Simulation summary

| compound | space group | case | method | result |
|---|---|---|---|---|
| monoclinic Al1 As1 Ga5 N5 | Cm, monoclinic | C substitutional on N (site 3 of 5), 1 in 15 | HSE06 | DOS within ~0.4 eV of E_F 0.019 states/eV per atom |
| monoclinic Ag1 Au1 Ge4 P4 | P2/c, monoclinic | - | PBEsol | DOS within ~0.4 eV of E_F 0.317 states/eV per atom |
| Ca6Mg5Al | C2/m | neutral Ca vacancy (next to 2 Al, 6 Ca and 6 Mg), 24-atom cell | HISS | DOS within ~0.4 eV of E_F 0.563 states/eV per atom |
| tetragonal C1 Mn2 Sc2 Si2 | I4/mmm, tetragonal | neutral C on the Si site, 35-atom cell | r2SCAN | DOS within ~0.4 eV of E_F 0.621 states/eV per atom; spin polarization near the Fermi level 3.52 %; net spin magnetisation per cell 16.53 μB; maximum site-projected spin moment 2.575 μB |
| tetragonal cobalt hafnium zirconium silicide Co6HfZr2Si6 | I4/mmm, tetragonal | Bi substitutional on Si (site 1 of 3), 8.33% Bi | vdW-DF-cx | DOS within ~0.4 eV of E_F 0.632 states/eV per atom |
| trigonal ordered VW0.5Mo0.5S4 | P3m1, trigonal | neutral vanadium interstitial, 36-atom cell | optB88-vdW | DOS within ~0.4 eV of E_F 0.431 states/eV per atom; spin polarization near the Fermi level -7.20 %; net spin magnetisation per cell 4.255 μB; maximum site-projected spin moment 1.766 μB |
| tetragonal Zr4CoGa intermetallic | P4/mcc, tetragonal | neutral Co vacancy, 24-atom cell | LDA | DOS within ~0.4 eV of E_F 1.317 states/eV per atom |
| La5Si3O | Fmmm | - | MS0 | DOS within ~0.4 eV of E_F 0.779 states/eV per atom |